DFT results

Compound  Case  Theory  Remark  Thermochemical threshold at 0 K [eV]
the gas-phase ion-pair formation e⁻ + Rh(hfac)(C2H4)2 → Rh(C2H4)2⁺ + hfac⁻ + e⁻  hfac: hexafluoroacetylacetonato  r2SCAN-D4//ωB97X-D3(BJ)  not checked against measurements; a ground state's spin is unsure  7.05